theta-aluminum oxide, -1.5% (001) biaxial strain
functional: r2SCAN
conduction-band effective mass: 0.40 m₀

arsenic tritelluride, atomically thin sheet, under an in-plane biaxial strain of +4.8%
functional: r2SCAN
conduction-band effective mass: 0.13 m₀